Computed values

r²SCAN+rVV10 predicts that orthorhombic RbTlBr2 (Amm2) has an atomic volume of 34.7 Å3/atom.

PBE predicts that K2NiF4-type Rb2MgF4 (I4/mmm) has a heat of formation of -3.08 eV atom⁻¹.

PBE gives Na2CuAs (Cmcm) a mass density of 3.58 g/cm^3, a ΔE vs. competing phases of -32 meV atom⁻¹ and an energy of cohesion of 2.54 eV atom⁻¹.

r²SCAN+U gives NaFe11O17 (R3m) a calculated smallest valence-to-conduction band separation at the same k-point of 1.98 eV.

r2SCAN predicts that antiperovskite Rb3AuO (Pm-3m) has a total magnetic moment per atom of 0.00 μB per atom.

HSE06 gives Li4FeH6 (Im-3m) a calculated smallest valence-to-conduction band separation at the same k-point of 4.07 eV.

r²SCAN+rVV10 gives tetragonal potassium cyanamide (I4/mmm) a heat of formation of -0.62 eV atom⁻¹.

PBE gives cubic osmium digermanide (Fm-3m) a mass density of 10.47 g/cm^3, a ΔE vs. competing phases of 279 meV atom⁻¹, an energy of cohesion of 5.08 eV atom⁻¹ and a density of states at the Fermi level of 0.84 per eV per atom. Experimentally, OsGe2 (monoclinic, C2/m) has a density of 11.9 g/cm³ (X-ray density).

PBE predicts that cubic GaTa4Te4Se4 (F-43m) has a heat of formation of -0.59 eV atom⁻¹.

HSE06 predicts that tetragonal NdBiO2Br2 (P4mm) (remark: 4f levels left out) has a calculated smallest valence-to-conduction band separation at the same k-point of 3.41 eV.

r2SCAN predicts that SrFe2Se4 (I4/m) has a largest local moment of 3.31 μB, a μ_0M of 0.00 T and a ferromagnetic stabilization energy relative to the lowest competing magnetic order of -501 meV per magnetic atom.

r2SCAN predicts that orthorhombic CaTi3Bi4 (Fmmm) has a mass density of 8.68 g/cm^3, a ΔE vs. competing phases of -52 meV atom⁻¹, an energy of cohesion of 3.62 eV atom⁻¹ and a density of states at the Fermi level of 0.34 per eV per atom.

r²SCAN+U+rVV10 predicts that trigonal MnTiBr4 (P-3m1) has a total magnetic moment per atom of 0.00 μB per atom.

r2SCAN gives vacancy-ordered double perovskite Rb2TeCl6 (Fm-3m) a total magnetic moment per atom of 0.00 μB per atom.

r²SCAN+rVV10 predicts that orthorhombic CrMoO4F4 (Amm2) has a heat of formation of -2.23 eV atom⁻¹.

r2SCAN predicts that rhombohedral Sr3Os2O9 (R-3m) has an atomic volume of 12.6 Å3/atom.